Simulation summary

Calculations on sphalerite (ZnS) ([110], [001] shear strain component = +4.5%) with HSE06@PBE yield a computed smallest direct gap of 3.235 eV. As measured, unstrained ZnS (sphalerite, F-43m) has a band gap of 3.6 eV (at Γ).
Calculations on CuAu-type InGaAs2 with revPBE (remark: doubtful) yield a shear modulus (Hill average) of 29.34 GPa, a Young's modulus (Hill average) of 73.59 GPa, an elastic constant C11 of 92.38 GPa, an elastic constant C12 of 20.74 GPa, an elastic constant C13 of 35.80 GPa and an elastic constant C33 of 79.13 GPa.
Calculations on HfTiGe2Si2 in F222 with SCAN yield a density of states within about 0.2 eV of the Fermi level of 0.331 states/eV per atom.
Calculations on FeCoPt2 in Cmmm ([001], [010] shear strain component = +3%) with r2SCAN yield a mean distance to the nearest neighbour of 2.634 Å, a shortest distance from Fe to its first shell of neighbours of 2.640 Å and a longest distance from Fe to its first shell of neighbours of 2.726 Å.